Calculated properties

With transition-state theory on RPBE with PBEsol's prefactor, we obtain for a single Sn adatom at a square-microfacet (A-type) step on the Pd(111) surface (remark: the same calculation in r2SCAN+rVV10 missed its lab check on barriers; the slab's magnetism may be an artefact; only a scale, as the barrier is under 3 kT) an adatom jump rate per path on the terrace at 250 °C of 1.5e+11 s⁻¹ and an adatom jump rate per path on the terrace at 400 °C of 2.6e+11 s⁻¹.

With DFT (PBEsol), we obtain for Ag substituting for Ir at the Σ3 (112)[1-10] symmetric tilt grain boundary in CsCl-type IrAl (one solute atom per 0.88 nm²) (remark: not checked against measurements) a Rice-Wang ΔW_sep per solute, most favorable free-surface site on either side of the fracture (< 0 embrittling) of -1.16 eV.